DFT results

PBE predicts that O-site N (site 5 of 6) in MgZn5O6 (magnesium zinc oxide) [Cm, monoclinic] (8.33% N-doped) (remark: doubtful: the moment doesn't fit the electron count, so bands are partly filled on this k-mesh) has a net magnetic moment of the simulation cell (spin only) of 0.892 μB and a maximum atom-resolved spin moment of 0.287 μB.

PBEsol+D3 predicts that a neutral Li antisite on the Te site in KLiTe (potassium lithium telluride) [P4/nmm, tetragonal] (biaxial ε∥ = +1.5% on (001), 24 atoms/cell) has a net magnetic moment of the simulation cell (spin only) of 1 μB and a maximum atom-resolved spin moment of 0.038 μB.